DFT results

MS1 gives RuPSe (P21/c) a calculated min. direct gap of 1.050 eV.

PET-OMat-S (machine-learned potential) gives MoPAs (C2/m) a G_VRH of 78.75 GPa, a Hill-averaged Young's modulus of 200.5 GPa, a Poisson's ratio (Voigt–Reuss–Hill average) of 0.273, a polycrystalline longitudinal elastic wave velocity vl of 5.975 km s⁻¹, a transverse sound velocity vt of the polycrystalline aggregate of 3.340 km s⁻¹ and a Debye characteristic temperature from elastic data of 440.9 K.

HSE12s predicts that a two-dimensional structure of GePdSe4 (No. 10) (number of layers: 1) has a calculated bandgap energy of 0.96 eV.

HSE gives the Se(S) defect in InS4Sc2 (No. 141) (1-in-16 replacement) an energy of substitution of 0.09 eV.

r2SCAN+SOC predicts that AsGa3NSb (No. 8) has a density of states within about 0.4 eV of the Fermi energy of 0.093 states/eV per atom.

BEEF-vdW predicts that the (001) surface plane of Al4BaPt4 (No. 87) (d_slab = 9.2 Å) (remark: doubtful: it includes the strain energy of another functional's geometry) has a γ_surf of 1.06 J m⁻².

HSE predicts that the (100) surface plane of CaCo2PSi (No. 107) (d_slab = 5.7 Å) has an E_vac − EF of 3.91 eV.

r2SCAN+SOC predicts that the (110) surface plane of AlNb2Ta (No. 123) (d_slab = 11.9 Å) has an E_vac − EF of 4.75 eV.